Simulation summary

clean (100) surface of tungsten, one impact of a neutral 8 eV He atom, 0° off-normal, 0 K slab, initial line of flight 0.90 Å from W in the top layer and 1.31 Å from W at z = 1.5 Å, depth z positive into the slab from the outermost host atom
functional: r²SCAN molecular dynamics
remark: one trajectory, not a mean
depth of the projectile (at 0.7 fs): -3.37 Å
depth of the projectile (at 4 fs): -2.72 Å
depth of the projectile (at 7.3 fs): -2.07 Å
depth of the projectile (at 10.8 fs): -1.42 Å
depth of the projectile (at 14.7 fs): -0.88 Å
depth of the projectile (at 15.5 fs): -0.84 Å

aqueous-phase [Cr(NH2OH)(H2O)5]3+, octahedral, quartet, ligand bound by 1 O on N, protonated at amine N; ligand, in any protonation state: hydroxylamine
functional: B3LYP-D4/C-PCM with no outer waters
highest harmonic wavenumber: 3794 cm-1

quartz (SiO2) in P3_221, C_{Si}-Ge_{Si} pair, charge -1, spin 1/2, about C1 symmetry, nucleus: O with 1 C at 1.40 Å and 1 Si at 1.62 Å, 4.07 Å from the atom with the most spin
functional: PBEsol on HSE06 geometries
remark: this charge is never the stable one
isotropic ¹⁷O hyperfine coupling a: -19.4 MHz
axial ¹⁷O hyperfine coupling b (A∥ = a + 2b): -3.63 MHz
quadrupole coupling eQVzz/h of ¹⁷O: -9.26 MHz
net spin on the atom (in its Voronoi cell): 0.022 electrons

Rh(CH2CHCH2)3 on the (111) surface of rhodium precovered with 12.7 hydrogen atoms per nm², 1.57 nm² of surface per periodic cell
functional: r²SCAN+rVV10//rev-vdW-DF2
remark: the same calculation in rev-vdW-DF2 missed its lab check on clean surfaces; the slab's lower magnetic state isn't used
adsorption energy (negative if bound): -1.47 eV